{"compound": "Al2CaGa2", "space_group": "I4/mmm, #139", "method": "r²SCAN", "bulk modulus K [GPa]": 66}
{"compound": "AgInMg2Te4", "space_group": "I-42m, #121", "method": "a model fitted to full electron-phonon transport (PBEsol, on bands fitted to HSE06's, with spin-orbit coupling)", "n-type PF_max (averaged over directions, model fitted to full electron-phonon matrix elements) [μW/(cm K²)]": 7.6}
{"compound": "stannite-type copper zinc tin sulphide(001) slab", "observed": "Cu2ZnSnS4 (I-4): ionisation energy 5.28 eV (single crystal, XPS)", "method": "r²SCAN", "ionization energy [eV]": 5.0}
{"compound": "Bi2CaZn", "space_group": "P4/nmm, #129", "method": "r²SCAN", "volume [Å³/atom]": 28}
{"compound": "InPdSr(210) slab", "space_group": "Pnma, #62", "method": "r²SCAN", "specific surface energy [J/m²]": 0.7}
{"compound": "orthorhombic platinum monosilicide", "method": "r²SCAN", "bulk modulus K [GPa]": 189}
{"compound": "CdCu2Se4Si", "space_group": "I-42m, #121", "method": "r²SCANh", "remark": "without LO-TO splitting", "highest-frequency Γ mode without LO–TO splitting [cm^-1]": 419}
{"compound": "chalcopyrite BeGeP2", "method": "HSE06 with spin-orbit coupling where it matters, at 300 K", "density of states effective mass for electrons m_de with the HSE06 hybrid functional [m_0]": 0.64}
{"compound": "Hf4Os5Al", "space_group": "P4/mmm", "system": "(001) surface", "method": "r²SCAN", "specific surface energy [J/m²]": 2.9}
{"compound": "BiAl(BO3)2", "space_group": "R-3", "method": "r²SCAN", "static dielectric constant κ": 17}
{"compound": "MgO2Zn", "space_group": "Pmc2_1, #26", "method": "r²SCAN", "total magnetic moment per atom [Bohr magnetons per atom]": 0.0}
{"compound": "FeSi-type RuSi", "space_group": "P213", "method": "Boltzmann equation in r²SCAN", "proportion of κ_L due to wave-like phonon tunnelling at 300 K (Boltzmann equation, r2SCAN) [%]": 1.05, "ratio of maximum to minimum directional lattice thermal conductivity at 300 K from the Boltzmann transport equation with the r2SCAN functional": 1.00, "lowest principal lattice thermal conductivity at 300 K from the phonon Boltzmann equation with r2SCAN force constants [W/m-K]": 16.02, "⟨Γ/ω⟩ (phonon BTE, r2SCAN, 300 K) [%]": 0.65, "κ_l,avg at T = 300 K (r²SCAN) [W/m-K]": 16.0}